First-principles data

According to PBEsol on HSE06 geometries, a Si vacancy (charge -2; spin moment 2 μB; 5.3 Å into the 4H-SiC from the interface; nearest its centre are C at 2.0 Å, C at 2.1 Å and C at 2.1 Å) in a stack of SiO2/4H-SiC(11-20) (remark: atoms' shifts narrowly missed their lab check; one small model of the interface) has an initial-state C 1s binding-energy shift caused by the defect (one atom 2.0 Å from the defect's centre) of -1.71 eV, an initial-state C 1s binding-energy shift caused by the defect (one atom 2.1 Å from the defect's centre, the lower in value of 2 sorts there) of -2.05 eV, an initial-state C 1s binding-energy shift caused by the defect (mean over 2 atoms 2.1 Å from the defect's centre, the higher in value of 2 sorts there) of -0.82 eV, an initial-state Si 2p binding-energy shift caused by the defect (mean over 2 atoms 3.0 Å from the defect's centre, the 3rd highest in value of 3 sorts there) of -1.06 eV, an initial-state Si 2p binding-energy shift caused by the defect (mean over 2 atoms 3.0 Å from the defect's centre, the 2nd highest in value of 3 sorts there) of -0.98 eV and an initial-state Si 2p binding-energy shift caused by the defect (one atom 3.0 Å from the defect's centre, the highest in value of 3 sorts there) of -0.87 eV.